Computed values

With transition-state theory on HSE06-D3(BJ)//r²SCAN+rVV10, we obtain for the reaction [C6H6N]* + HfCl4 → Cl* + [C6H6N]HfCl3 at a full inhibitor layer of aniline (bound by aniline + OH* → C6H6N* + H2O; 4.6 per nm²) on hydroxylated (-111) surface of monoclinic HfO2 with terminal and bridging OH coverages of 2.3 and 2.3 nm⁻², respectively (1.31 nm² supercell, gas pressure 10 Pa) (remark: not checked against measurements; a higher saddle may lie on the way; an unconfirmed saddle; with estimated vibrations) an Arrhenius activation energy at 250 °C, relative to the adsorbed state of 2.65 eV, a base-10 logarithm of the unimolecular rate constant from the adsorbed state in s⁻¹ at 250 °C of -14.3, a common logarithm of the rate coefficient for the reverse process (per second) at 250 °C of -12.8 and a log10 γ (γ = reaction probability per collision) at 250 °C of -27.4.